First-principles data

Formula; Space group; Case; Theory; Remark; Result
BaSr3O4; Amm2; -; WC; doubtful: it includes the strain energy of another functional's geometry; E_f -2.6 eV/atom
Ca3STe2(11-20) slab; #164; 8.6 Å film; DFT-PBEsol; -; valence band maximum below the vacuum level 4.5 eV
BeZnS2; I-42d; (110) surface, 7.2 Å film; MS0; -; valence band maximum below the vacuum level 6.6 eV
K2AuAsS4; #11; neutral V_K center (6-fold site), 32-atom cell, from the pure elements; r2SCAN+D4; -; formation enthalpy 3.9 eV
Sc4Bi2O(100) slab; #139; 8.6 Å film; DFT (LDA); -; calculated band-gap energy 0.0 eV
Cs2PdSe2; #55; -; HISS; -; θD from the mean sound velocity 147.2 K
Ti6AlCdP; #190; -; DFT-PBEsol; -; E_f -0.4 eV/atom
Ru2CoNi3; P3m1; -; PET-OMat-S (machine-learned potential); -; E_f 0.1 eV/atom
BaSrBi; #129; -; DFT-PBEsol; -; density of states N(E) averaged over approximately EF ± 0.4 eV 1.104 states/eV per atom
Hf3VN; #63; -; SevenNet-0 (machine-learned potential); -; bulk modulus K 139 GPa
Ca5Pd2(001) slab; #15; 11.3 Å film; DFT (r2SCAN); -; density of states N(E) averaged over approximately EF ± 0.2 eV 0.593 states/eV per atom
Ba8Zn4N4SbAs2P; Cm; -; hybrid DFT (HSE06); -; "crystal density 5.369 g/cm3; mean nearest-neighbour (NN) spacing 2.360 Å; a 14.44 Å; lattice parameter b 8.429 Å; c 9.735 Å; conventional-cell β 116.2 °"
KIBr2(11-20) slab; #166; 7.9 Å film; PBEsol+D3(BJ); doubtful: it includes the strain energy of another functional's geometry; surface energy 0.1 J/m^2
ZrNbV4; F-43m; Hf substituting for Zr, 1 in 4; DFT (r2SCAN); -; "a 7.223 Å; ⟨d⟩ from the doped site to its 16 NNs 3.008 Å; change in average atomic volume -0.282 %"
Sc4MoAl3; I4/mmm; Ti substituting for Sc, 25% Ti; revTPSS; -; density of states N(E) averaged over approximately EF ± 0.4 eV 0.492 states/eV per atom
delta-Pd2Al3; P-3m1; Rh substituting for Al (6-fold site), 1 in 27; MS-PBEl; -; density of states N(E) averaged over approximately EF ± 0.4 eV 0.326 states/eV per atom
ordered Ba0.5Sr0.25Ca0.25; #8; Hf_Ca center, 1 in 9; rev-vdW-DF2; doubtful: a missing or small moment may come from starting with too little spin, or none; density of states N(E) averaged over approximately EF ± 0.4 eV 1.389 states/eV per atom
In7AsSb6; R3m; -; DFT-PBEsol; -; density of states N(E) averaged over approximately EF ± 0.4 eV 0.069 states/eV per atom
AgSn2; #139; Ga_Sn center, 1 in 18; hybrid DFT (HSE06); -; density of states N(E) averaged over approximately EF ± 0.4 eV 0.356 states/eV per atom
HfSiO4(110) slab; #141; 9.3 Å film; DFT-PBEsol; -; surface energy 1.4 J/m^2
AgCuCdGeSe4; I-4; Tl substituting for Cd, 1 in 4; vdW-DF2; doubtful: it includes the strain energy of another functional's geometry; substitutional energy 0.8 eV
KBiSSe; #160; -; DFT-PBEsol; -; E_f -0.8 eV/atom
Ti2TaSn; #131; neutral Ti_Ta center, 32-atom cell; DFT (r2SCAN); -; density of states N(E) averaged over approximately EF ± 0.4 eV 1.329 states/eV per atom
Nb8Fe(010) slab; #69; 9.7 Å film; r2SCAN+rVV10; -; work function Φ 4.0 eV
Y5GeTe4; I4/m; -; OFR2; doubtful: it includes the strain energy of another functional's geometry; E_f -1.4 eV/atom
2H-WS2; #194; ultrathin sheet, 1 layer; rev-vdW-DF2; -; harmonic mean of the directional hole effective masses 0.424 mₑ
Mg2BN2Br; -; slab model of the (010) surface, about 10 Å thick, with Ga for the outermost B; hybrid DFT (HSE06); -; E_vac − E_CBM 2.7 eV
CaZnSiGeN4; I-4; -; N12; -; "elastic constant C44 117.2 GPa; highest Gamma-point phonon wavenumber of the calculated cell 840.5 cm-1; ν (Hill average) 0.312; polycrystalline longitudinal sound velocity 7.267 km s⁻¹; aggregate shear-wave velocity VS 3.799 km s⁻¹; θD from the mean sound velocity 557.9 K"
Rb2K2Mg4BiSb3; #107; -; DFT-PBEsol; -; me* 0.12 mₑ
MgHf4InN2; P-6m2; (11-20) surface, 6.4 Å film; DFT (r2SCAN); -; surface energy 1.8 J/m^2
MgGeO3; #11; ultrathin sheet, 2 layers; rev-vdW-DF2; -; E_vac − E_CBM 4.9 eV
ilmenite-type ZnSiO3; R-3; As substituting for Si, 1 in 8; DFT-PBEsol; -; substitutional energy 6.1 eV